Computed values

Formula  Space group  Case  Method  Result
GaAl3As4  P3m1  -  r²SCAN  unit-cell parameter a 4.004 Å; lattice parameter c 13.17 Å
rhombohedral YZr2Cu9  R-3m  neutral Y antisite on the Zr site, 36-atom supercell  MS0  density of states within about 0.4 eV of the Fermi energy 0.664 states/eV per atom
Na2MnTeO6  R3  F substituting for O (3-fold site), 1 in 24  r²SCAN  substitutional energy -0.90 eV
alpha-arsenic(III) telluride  C2/m  Cu-for-Te substitution (site 3 of 3), on 1 of 18 sublattice sites  r2SCAN+rVV10  substitutional energy 1.74 eV